Relaxed structures from a DFT study of W on Ga's site near the interface of amorphous HfO2 on amorphous InGa3Zn2O8

They can include metastable forms and reference structures, such as a clean host or a free molecule. Learned potentials proposed many of the starting structures, and made any amorphous part.

A periodic cell (Ga29Hf40In10O160WZn20, charge -1, net moment 2 μB), relaxed in r2SCAN:
260
Lattice="11 0 0 0 11 0 0 0 25.96" pbc="T T T"
Ga 0.931 4.838 0.217
O 0.699 1.309 0.396
O 3.332 7.891 0.471
O 4.516 0.019 0.623
O 4.657 5.534 0.614
W 2.076 9.293 0.833
Zn 4.865 1.894 1.027
O 10.415 5.91 0.954
O 0.3 8.323 1.045
In 9.743 2.451 1.099
O 7.738 9.934 1.297
Zn 7.316 0.813 1.72
O 1.897 5.527 1.69
O 7.201 5.84 1.735
Zn 6.997 7.99 1.814
In 9.766 9.771 1.96
O 6.347 2.614 2.142
Zn 5.792 4.505 2.097
O 1.026 10.436 2.115
Ga 1.434 1.337 2.171
O 3.22 2 2.215
Ga 4.286 9.905 2.235
In 3.649 6.648 2.267
Ga 0.622 6.831 2.311
O 0.64 3.064 2.373
O 8.898 7.747 2.435
O 9.333 0.909 2.494
O 9.03 3.816 2.599
Ga 8.914 5.723 2.601
Zn 2.66 3.813 2.758
O 1.984 8.081 2.803
O 5.155 8.107 2.813
O 5.768 0.104 2.987
O 4.279 4.881 3.369
O 10.679 5.903 3.581
Zn 7.681 2.877 3.659
Zn 4.194 1.149 3.816
Ga 0.118 4.109 3.856
Ga 1.691 9.796 3.856
O 3.502 10.272 3.94
O 10.082 9.697 4.094
O 1.189 0.804 4.154
O 8.269 6.013 4.399
Ga 6.704 10.672 4.489
In 10.071 0.812 4.562
O 1.87 4.278 4.561
In 8.907 8.004 4.595
Ga 5.277 7.904 4.698
O 6.948 8.893 4.726
O 3.377 6.899 4.85
O 7.986 1.002 4.954
O 10.216 3.004 5.03
O 6.625 3.568 5.079
Ga 3.447 5.052 5.163
O 3.689 2.203 5.269
O 1.44 9.103 5.542
Ga 7.172 5.208 5.571
O 5.839 6.452 5.666
O 5.804 0.285 5.982
In 1.931 1.439 6.04
Zn 5.101 3.009 6.22
Ga 2.685 7.961 6.175
O 4.482 8.66 6.387
O 9.618 7.969 6.542
O 10.817 0.391 6.608
Zn 10.913 9.379 6.692
Ga 7.409 1.131 6.775
Ga 10.387 3.455 6.803
O 4.068 4.607 6.873
Ga 4.676 10.375 7.087
O 2.953 0.019 7.323
O 1.043 2.81 7.322
O 7.834 5.229 7.322
O 10.45 5.202 7.304
Zn 5.606 7.203 7.396
O 6.291 2.352 7.599
O 9.063 2.355 7.588
Ga 9.055 6.634 7.661
O 1.975 7.412 7.761
O 8.27 10.791 7.805
Ga 9.889 0.671 8.235
Zn 0.87 5.868 8.313
O 7.327 7.66 8.266
O 5.713 10.421 8.602
In 7.661 3.627 8.7
O 0.344 9.826 8.672
Ga 4.165 4.673 8.813
O 4.511 6.66 8.909
Ga 7.392 9.444 8.86
Ga 2.143 10.356 8.856
Zn 1.714 2.679 9.042
O 3.731 2.863 9.145
Zn 5.437 1.516 9.176
O 10.159 6.914 9.25
Ga 2.817 7.399 9.473
O 2.331 5.459 9.626
O 3.41 9.201 9.553
O 5.97 4.614 9.66
O 1.917 0.788 9.954
Ga 10.681 8.697 10.02
O 9.888 1.041 10.076
O 7.152 2.035 10.087
O 8.904 9.357 10.14
In 6.301 6.663 10.179
O 8.841 4.167 10.474
O 6.385 8.863 10.5
O 1.31 7.847 10.62
Ga 9.523 5.884 10.711
Ga 4.809 9.897 10.661
O 4.831 0.717 10.81
O 1.109 3.138 10.798
Ga 8.272 0.92 11.022
Zn 0.476 0.455 11.156
In 3.292 2.003 11.192
O 8.113 6.873 11.215
Ga 1.825 4.812 11.427
Zn 7.162 3.464 11.525
O 3.524 4.028 11.701
O 10.955 5.331 11.706
Ga 7.918 8.814 11.693
O 5.049 6.704 11.866
O 0.06 9.622 11.869
In 10.223 3.139 11.999
O 7.67 10.682 12.238
O 4.441 9.361 12.372
O 8.299 2.104 12.514
Ga 4.727 5.075 12.508
Ga 1.115 8.061 12.499
O 10.953 1.306 12.846
O 2.09 6.34 12.829
O 2.781 0.95 12.919
O 6.233 4.148 12.977
Zn 5.652 8.083 13.171
O 1.29 3.752 13.352
O 10.567 7.42 13.415
O 7.551 8.265 13.395
Zn 10.334 10.412 13.468
Zn 3.42 10.236 13.626
O 9.704 4.188 13.811
Hf 0.233 5.529 13.871
Hf 7.403 0.814 14.08
Hf 1.548 1.97 14.084
O 2.086 8.627 14.07
O 4.286 5.247 14.365
Zn 8.906 7.476 14.509
O 5.719 2.027 14.685
Hf 3.167 6.925 14.691
O 8.892 10.666 14.749
Hf 5.726 4.02 15.021
O 4.903 7.95 14.962
O 0.488 10.751 15.059
O 8.471 2.132 15.342
O 6.096 10.614 15.255
O 1.658 5.673 15.361
O 3.036 2.452 15.486
O 3.278 10.588 15.525
O 7.321 5.061 15.588
O 10.071 5.947 15.623
O 0.419 2.147 15.771
Hf 9.127 4.085 15.797
Hf 9.932 0.83 16.106
Hf 4.592 0.988 16.09
O 7.95 7.873 16.141
Hf 1.559 9.454 16.144
Hf 6.166 8.858 16.392
O 2.703 7.665 16.594
O 10.995 8.099 16.7
O 5.401 3.924 17.005
O 10.966 4.098 17.038
Hf 1.836 2.968 17.142
Hf 0.692 6.2 17.068
O 5.486 7.174 17.529
O 10.113 10.37 17.508
O 5.953 1.193 17.582
O 8.444 4.248 17.71
Hf 9.139 8.48 17.72
Hf 6.863 5.62 17.773
O 3.494 1.849 17.877
O 9.52 1.812 17.892
O 4.941 9.698 17.902
O 7.492 9.69 17.872
O 2.121 10.102 17.892
O 2.203 4.799 17.999
Hf 3.704 8.058 18.41
O 1.039 1.775 18.578
O 8.266 6.824 18.645
Hf 5.294 2.836 18.771
Hf 10.072 3.62 18.883
O 10.78 5.729 18.897
O 1.674 7.481 18.961
Hf 6.414 10.928 19.176
Hf 10.081 0.4 19.256
Hf 2.671 0.488 19.314
O 6.067 4.769 19.378
O 10.164 8.404 19.513
O 3.864 6.462 19.677
O 6.938 2.079 19.755
Hf 1.806 5.585 19.901
O 4.642 0.918 19.964
O 3.25 9.411 20.062
O 8.364 10.774 20.097
O 8.872 4.507 20.234
O 0.773 10.767 20.207
O 0.734 3.872 20.335
O 4.185 3.427 20.382
Hf 9.498 6.474 20.416
O 9.847 2.062 20.483
Hf 0.997 8.735 20.479
O 6.136 9.7 20.881
O 2.373 1.593 21.137
Hf 4.779 5.293 21.161
O 8.041 7.623 21.25
Hf 7.682 3.19 21.263
O 0.449 6.77 21.253
Hf 0.567 2.27 21.544
O 2.679 5.528 21.71
Hf 4.376 9.024 21.83
Hf 8.064 9.566 21.758
Hf 4.255 1.992 21.946
O 6.699 4.856 21.91
O 10.231 9.367 21.898
O 5.305 7.142 22.05
O 2.322 8.401 22.118
O 9.21 5.688 22.433
O 6.289 2.099 22.453
O 4.253 10.953 22.469
O 4.309 3.913 22.848
O 8.764 2.817 22.947
Hf 7.323 6.591 22.911
O 0.507 3.432 23.149
Hf 1.693 6.719 23.055
O 0.482 0.85 23.284
O 8.628 10.756 23.392
O 7.251 8.61 23.468
Hf 10.572 10.107 23.664
Hf 9.701 4.396 23.908
O 3.212 1.687 24.032
O 0.46 8.239 24.019
O 4.342 8.945 23.957
O 3.236 6.21 24.238
Hf 7.209 2.143 24.367
O 5.945 5.822 24.389
O 0.397 5.786 24.506
Hf 4.126 10.901 24.54
O 6.172 0.257 24.561
Hf 1.313 2.162 24.686
O 8.617 6.469 24.714
Hf 4.209 4.356 24.775
O 8.106 3.877 25.097
Hf 4.761 7.359 25.108
Hf 7.522 9.866 25.144
O 2.2 10.223 25.221
O 5.511 2.884 25.342
O 9.536 9.325 25.345
Hf 10.272 7.363 25.403
O 2.378 3.791 25.493
O 10.728 3.499 25.553
Zn 7.269 5.445 25.842
O 8.269 1.233 25.865
O 6.34 8.3 25.923

A periodic cell (Ga29Hf40In10O160WZn20, charge +1), relaxed in r2SCAN:
260
Lattice="11 0 0 0 11 0 0 0 25.96" pbc="T T T"
O 6.249 8.319 0.016
Ga 0.891 4.857 0.213
O 0.61 1.355 0.44
O 3.265 7.954 0.484
O 4.602 5.599 0.634
O 3.949 10.869 0.684
W 2.14 9.349 0.816
O 0.469 8.297 0.903
Zn 4.713 1.824 1.001
O 10.369 5.946 0.976
In 9.734 2.453 1.111
O 7.658 9.971 1.332
Zn 7.275 0.869 1.685
O 1.872 5.561 1.676
O 7.18 5.872 1.734
Zn 6.983 8.003 1.827
In 9.73 9.833 1.85
Zn 5.728 4.516 1.997
O 1.155 10.482 2.04
O 6.258 2.592 2.106
Ga 1.403 1.397 2.197
O 3.186 2.03 2.238
In 3.606 6.64 2.345
Ga 0.617 6.873 2.289
O 0.608 3.125 2.377
O 8.938 7.816 2.37
Ga 4.232 9.848 2.378
O 9.282 0.916 2.536
Ga 8.926 5.761 2.541
O 9.001 3.85 2.551
Zn 2.618 3.85 2.734
O 1.964 8.117 2.828
O 5.115 8.1 2.85
O 5.673 0.084 2.899
O 4.276 4.837 3.35
Zn 7.578 3.05 3.53
O 10.671 5.955 3.576
Zn 4.152 1.16 3.863
Ga 0.098 4.155 3.873
O 10.325 9.681 3.946
Ga 1.503 9.794 3.881
O 3.351 10.328 3.954
O 1.109 0.857 4.133
O 8.263 6.072 4.336
Ga 6.68 10.629 4.365
In 9.029 8.023 4.535
In 10.013 0.849 4.61
O 1.843 4.299 4.551
O 6.999 8.861 4.633
Ga 5.352 7.831 4.708
O 3.402 6.808 4.824
O 10.195 3.048 5.048
O 7.989 0.71 5.131
O 6.663 3.588 5.051
Ga 3.462 4.946 5.166
O 3.662 2.322 5.251
Ga 7.265 5.21 5.563
O 1.446 9.084 5.588
O 5.577 0.281 5.719
O 5.903 6.419 5.698
In 1.925 1.463 6.01
Ga 2.682 7.888 6.115
Zn 5.182 2.966 6.199
O 4.488 8.595 6.329
O 9.623 8.033 6.513
O 10.887 0.434 6.624
Ga 10.489 3.547 6.804
Zn 10.962 9.399 6.783
Ga 7.133 0.678 6.881
O 4.146 4.578 6.862
Ga 4.598 10.326 6.946
O 10.586 5.323 7.178
O 2.953 0.043 7.304
O 1.167 2.906 7.28
O 7.972 5.189 7.282
Zn 5.648 7.197 7.403
O 6.388 2.245 7.532
Ga 9.143 6.638 7.622
O 2.044 7.399 7.747
O 9.313 2.511 7.769
O 8.444 10.738 7.849
Ga 9.931 0.796 8.236
O 5.984 10.491 8.162
Zn 0.932 5.878 8.338
O 7.396 7.612 8.252
In 7.722 3.574 8.662
O 0.43 9.793 8.694
Ga 4.207 4.67 8.787
Ga 7.51 9.39 8.84
O 4.558 6.658 8.902
Ga 2.205 10.36 8.864
Zn 1.746 2.689 9.024
Zn 5.441 1.591 9.138
O 3.777 2.861 9.137
O 10.212 6.901 9.247
Ga 2.878 7.403 9.452
O 3.532 9.212 9.471
O 6.025 4.604 9.552
O 2.385 5.454 9.619
O 1.937 0.795 9.938
Ga 10.746 8.69 10.042
O 9.909 1.012 10.106
O 7.152 2.035 10.089
In 6.348 6.633 10.151
O 8.96 9.307 10.163
O 6.401 8.914 10.399
O 8.854 4.168 10.482
O 4.799 0.64 10.645
O 1.407 7.87 10.614
Ga 9.545 5.88 10.711
Ga 4.808 9.84 10.748
O 1.143 3.138 10.776
Ga 8.282 0.918 11.021
Zn 0.507 0.443 11.153
In 3.326 1.987 11.178
O 8.126 6.871 11.196
Ga 1.86 4.801 11.43
Zn 7.228 3.473 11.544
O 3.566 4.016 11.676
O 10.988 5.329 11.689
Ga 7.925 8.816 11.682
O 5.103 6.698 11.835
O 0.112 9.607 11.865
In 10.265 3.123 11.996
O 7.638 10.678 12.215
O 4.476 9.325 12.431
O 8.342 2.088 12.511
Ga 4.75 5.076 12.499
Ga 1.16 8.046 12.504
O 0.01 1.295 12.841
O 2.122 6.33 12.826
O 2.854 0.948 12.915
O 6.245 4.133 12.967
Zn 5.696 8.018 13.211
O 1.32 3.745 13.327
O 10.593 7.412 13.395
O 7.586 8.256 13.379
Zn 10.38 10.404 13.469
Zn 3.441 10.221 13.671
O 9.727 4.177 13.798
Hf 0.248 5.52 13.862
Hf 7.422 0.803 14.086
Hf 1.6 1.97 14.083
O 2.109 8.619 14.078
O 4.299 5.252 14.343
Zn 8.935 7.48 14.521
O 5.743 2.019 14.685
Hf 3.175 6.916 14.711
O 8.922 10.665 14.734
Hf 5.718 4.01 15.022
O 4.914 7.94 14.976
O 0.506 10.738 15.063
O 8.494 2.127 15.34
O 6.113 10.609 15.268
O 1.66 5.66 15.363
O 3.075 2.477 15.48
O 7.31 5.059 15.578
O 10.067 5.951 15.602
O 3.283 10.596 15.552
O 0.461 2.136 15.763
Hf 9.114 4.093 15.785
Hf 9.955 0.831 16.107
Hf 4.607 0.995 16.098
O 7.95 7.883 16.14
Hf 1.556 9.444 16.163
Hf 6.166 8.858 16.416
O 2.699 7.659 16.607
O 10.988 8.093 16.707
O 5.401 3.921 17.008
O 10.951 4.093 17.029
Hf 1.842 2.979 17.141
Hf 0.676 6.189 17.066
O 5.474 7.173 17.542
O 10.111 10.368 17.513
O 5.951 1.195 17.603
O 8.434 4.249 17.704
Hf 9.132 8.481 17.727
Hf 6.843 5.614 17.779
O 9.517 1.803 17.899
O 3.492 1.852 17.875
O 4.939 9.697 17.932
O 7.487 9.688 17.895
O 2.121 10.092 17.907
O 2.182 4.811 18.011
Hf 3.688 8.062 18.423
O 1.045 1.801 18.581
O 8.244 6.827 18.659
Hf 5.277 2.837 18.781
Hf 10.053 3.616 18.879
O 10.756 5.735 18.897
O 1.653 7.49 18.978
Hf 6.38 10.916 19.191
Hf 10.033 0.385 19.274
Hf 2.643 0.502 19.311
O 6.038 4.774 19.385
O 10.134 8.419 19.537
O 3.844 6.471 19.696
O 6.903 2.083 19.793
Hf 1.776 5.593 19.909
O 4.612 0.921 19.982
O 3.225 9.408 20.082
O 8.316 10.78 20.13
O 8.845 4.498 20.24
O 0.746 10.774 20.196
O 0.704 3.885 20.349
O 4.159 3.429 20.395
Hf 9.464 6.474 20.412
O 9.824 2.06 20.488
Hf 0.974 8.747 20.482
O 6.098 9.694 20.907
O 2.343 1.588 21.153
Hf 4.749 5.293 21.16
Hf 7.662 3.189 21.282
O 0.408 6.78 21.261
O 8.03 7.644 21.289
Hf 0.541 2.279 21.544
O 2.648 5.542 21.727
Hf 4.34 9.013 21.829
Hf 8.027 9.586 21.795
Hf 4.222 1.991 21.945
O 6.665 4.852 21.923
O 10.17 9.461 21.93
O 5.271 7.136 22.082
O 2.275 8.41 22.138
O 9.169 5.677 22.445
O 6.252 2.074 22.515
O 4.213 10.946 22.486
O 4.272 3.913 22.864
Hf 7.286 6.592 22.908
O 8.729 2.792 22.972
Hf 1.637 6.727 23.049
O 0.474 3.444 23.163
O 0.409 0.882 23.29
O 7.168 8.617 23.509
O 8.541 10.749 23.49
Hf 10.538 10.139 23.718
Hf 9.662 4.38 23.896
O 3.143 1.702 24.024
O 0.334 8.231 23.966
O 4.251 8.931 23.969
O 3.168 6.219 24.285
Hf 7.142 2.162 24.41
O 5.896 5.817 24.401
O 0.356 5.801 24.528
Hf 3.969 10.876 24.514
Hf 1.25 2.165 24.696
O 8.556 6.516 24.721
O 6.008 0.265 24.812
Hf 4.141 4.358 24.772
O 8.021 3.903 25.07
Hf 4.737 7.342 25.085
O 1.971 10.268 25.139
Hf 7.443 9.87 25.169
O 5.417 2.883 25.409
Hf 10.224 7.377 25.398
O 2.33 3.783 25.521
O 9.518 9.381 25.49
O 10.67 3.533 25.563
Zn 7.243 5.48 25.839
O 8.248 1.274 25.891

A periodic cell (Ga29Hf40In10O160WZn20, charge +1, net moment 2 μB), relaxed in r2SCAN:
260
Lattice="11 0 0 0 11 0 0 0 25.96" pbc="T T T"
O 6.319 8.289 0.008
Ga 0.912 4.862 0.188
O 0.69 1.352 0.411
O 3.373 7.963 0.625
O 4.637 5.553 0.67
O 3.951 10.55 0.742
W 2.052 9.369 0.758
O 0.303 8.318 0.943
Zn 4.816 2.059 1.025
O 10.367 5.911 0.958
In 9.782 2.449 1.108
O 7.695 9.951 1.331
Zn 7.359 0.863 1.691
O 1.867 5.543 1.677
O 7.233 5.834 1.728
Zn 7.067 7.937 1.791
In 9.769 9.776 1.876
O 6.352 2.62 2.143
Zn 5.795 4.542 2.097
O 1.051 10.459 2.051
Ga 1.454 1.348 2.16
O 3.259 1.999 2.178
In 3.598 6.647 2.326
Ga 0.593 6.862 2.254
Ga 4.578 9.819 2.315
O 0.685 3.073 2.405
O 8.953 7.764 2.414
O 9.369 0.884 2.493
O 9.052 3.793 2.604
Ga 8.955 5.699 2.561
Zn 2.65 3.834 2.742
O 1.932 8.101 2.807
O 5.2 8.085 2.836
O 5.805 0.124 2.98
O 4.283 4.866 3.379
O 10.698 5.922 3.574
Zn 7.691 2.901 3.653
O 3.447 10.221 3.722
Zn 4.125 1.09 3.804
Ga 1.584 9.751 3.826
Ga 0.152 4.134 3.878
O 10.273 9.66 4.019
O 1.229 0.793 4.132
O 8.275 6.019 4.358
In 10.116 0.803 4.539
Ga 6.772 10.672 4.482
O 1.899 4.296 4.574
In 9.024 7.978 4.554
Ga 5.374 7.887 4.724
O 7.037 8.891 4.674
O 3.43 6.908 4.827
O 8.04 0.984 4.951
O 10.257 2.998 5.03
O 6.645 3.562 5.081
Ga 3.474 5.06 5.17
O 3.693 2.127 5.282
Ga 7.226 5.197 5.565
O 1.54 9.174 5.579
O 5.883 6.431 5.682
O 5.839 0.274 5.948
In 1.931 1.379 6.059
Zn 5.109 2.977 6.202
Ga 2.748 7.974 6.16
O 4.549 8.671 6.356
O 9.687 7.949 6.509
O 10.849 0.366 6.583
Zn 10.989 9.343 6.72
Ga 7.446 1.123 6.775
Ga 10.418 3.443 6.807
O 4.096 4.586 6.856
Ga 4.727 10.379 7.09
O 3.005 0.009 7.34
O 1.051 2.754 7.333
O 7.901 5.21 7.304
O 10.503 5.19 7.295
Zn 5.655 7.189 7.41
O 6.316 2.339 7.581
O 9.084 2.338 7.569
Ga 9.096 6.634 7.652
O 2.024 7.412 7.736
O 8.316 10.769 7.769
Ga 9.921 0.656 8.217
O 7.382 7.656 8.234
Zn 0.903 5.879 8.316
O 5.778 10.43 8.578
In 7.685 3.617 8.697
O 0.387 9.826 8.667
Ga 4.191 4.672 8.806
Ga 7.432 9.434 8.848
O 4.538 6.66 8.893
Ga 2.19 10.351 8.877
Zn 1.751 2.686 9.045
O 3.761 2.865 9.134
Zn 5.462 1.529 9.176
O 10.194 6.915 9.234
Ga 2.848 7.397 9.465
O 3.461 9.192 9.543
O 5.997 4.624 9.608
O 2.362 5.461 9.613
O 1.942 0.789 9.951
O 9.914 1.023 10.046
Ga 10.71 8.706 10.026
O 7.176 2.04 10.082
O 8.929 9.351 10.121
In 6.317 6.653 10.19
O 8.86 4.169 10.452
O 6.409 8.852 10.474
O 1.343 7.852 10.605
Ga 9.547 5.881 10.699
Ga 4.843 9.889 10.679
O 4.835 0.709 10.781
O 1.131 3.143 10.787
Ga 8.306 0.925 11.013
Zn 0.499 0.457 11.151
In 3.311 2.001 11.205
O 8.138 6.875 11.186
Ga 1.844 4.812 11.432
Zn 7.211 3.463 11.548
O 3.545 4.028 11.682
O 10.972 5.328 11.693
Ga 7.938 8.817 11.683
O 0.073 9.613 11.849
O 5.06 6.7 11.858
In 10.26 3.143 12.019
O 7.686 10.683 12.214
O 4.484 9.365 12.384
O 8.342 2.101 12.501
Ga 4.736 5.074 12.514
Ga 1.133 8.051 12.494
O 10.97 1.292 12.828
O 2.102 6.329 12.819
O 2.796 0.94 12.917
O 6.241 4.142 12.969
Zn 5.677 8.067 13.184
O 1.282 3.732 13.344
O 10.579 7.417 13.398
O 7.577 8.254 13.377
Zn 10.351 10.407 13.463
Zn 3.44 10.225 13.634
O 9.7 4.2 13.804
Hf 0.238 5.528 13.871
Hf 7.409 0.807 14.082
Hf 1.557 1.949 14.097
O 2.098 8.623 14.058
O 4.289 5.246 14.359
Zn 8.915 7.469 14.518
O 5.723 2.025 14.684
Hf 3.172 6.926 14.699
O 8.905 10.667 14.741
Hf 5.725 4.016 15.025
O 4.909 7.948 14.962
O 0.504 10.768 15.049
O 8.47 2.133 15.337
O 6.107 10.615 15.258
O 1.655 5.674 15.361
O 3.037 2.453 15.486
O 3.284 10.585 15.528
O 7.315 5.065 15.585
O 10.065 5.955 15.612
O 0.416 2.156 15.774
Hf 9.118 4.091 15.795
Hf 9.932 0.835 16.11
Hf 4.592 0.992 16.092
O 7.944 7.877 16.143
Hf 1.556 9.459 16.148
Hf 6.162 8.859 16.402
O 2.699 7.673 16.594
O 10.988 8.105 16.699
O 5.396 3.929 17.007
O 10.95 4.107 17.04
Hf 1.828 2.981 17.146
Hf 0.677 6.202 17.068
O 5.471 7.179 17.534
O 10.11 10.374 17.511
O 5.941 1.199 17.595
O 8.431 4.255 17.71
Hf 9.131 8.486 17.723
Hf 6.846 5.624 17.776
O 9.508 1.811 17.898
O 3.486 1.857 17.88
O 4.935 9.702 17.916
O 7.486 9.694 17.879
O 2.119 10.107 17.895
O 2.183 4.813 18.008
Hf 3.69 8.064 18.413
O 1.037 1.8 18.589
O 8.243 6.835 18.66
Hf 5.275 2.841 18.774
Hf 10.051 3.625 18.884
O 10.757 5.744 18.901
O 1.654 7.495 18.965
Hf 6.381 10.919 19.177
Hf 10.038 0.392 19.27
Hf 2.645 0.501 19.313
O 6.04 4.779 19.383
O 10.14 8.425 19.53
O 3.838 6.464 19.679
O 6.901 2.088 19.785
Hf 1.778 5.598 19.906
O 4.612 0.915 19.987
O 3.229 9.407 20.075
O 8.315 10.786 20.111
O 8.845 4.507 20.243
O 0.75 10.775 20.198
O 0.71 3.887 20.341
O 4.166 3.421 20.394
Hf 9.465 6.486 20.416
O 9.824 2.066 20.483
Hf 0.981 8.748 20.473
O 6.095 9.701 20.891
Hf 4.753 5.292 21.145
O 2.352 1.582 21.169
Hf 7.661 3.194 21.274
O 0.415 6.79 21.258
O 8.03 7.652 21.287
Hf 0.544 2.281 21.537
O 2.656 5.549 21.724
Hf 4.351 9.004 21.83
Hf 8.016 9.6 21.784
Hf 4.239 1.98 21.946
O 6.663 4.85 21.929
O 10.155 9.47 21.919
O 5.284 7.138 22.035
O 2.289 8.417 22.134
O 9.168 5.688 22.443
O 6.266 2.064 22.512
O 4.238 10.933 22.522
O 4.271 3.901 22.856
Hf 7.271 6.603 22.907
O 8.746 2.795 22.954
Hf 1.651 6.737 23.047
O 0.487 3.459 23.144
O 0.407 0.896 23.283
O 7.167 8.635 23.488
O 8.514 10.799 23.466
Hf 10.532 10.143 23.698
Hf 9.671 4.388 23.885
O 0.336 8.229 23.949
O 4.286 8.908 23.978
O 3.176 1.676 24.07
O 3.171 6.242 24.303
Hf 7.194 2.138 24.391
O 5.871 5.841 24.404
O 0.36 5.801 24.513
Hf 3.991 10.85 24.538
Hf 1.28 2.179 24.67
O 8.541 6.503 24.717
Hf 4.171 4.391 24.753
O 6.003 0.279 24.884
O 8.039 3.891 25.053
O 1.976 10.218 25.053
Hf 4.709 7.367 25.175
Hf 7.458 9.861 25.157
O 5.466 2.914 25.38
Hf 10.213 7.37 25.373
O 9.49 9.361 25.398
O 2.356 3.801 25.496
O 10.694 3.523 25.553
Zn 7.223 5.45 25.822
O 8.29 1.277 25.893
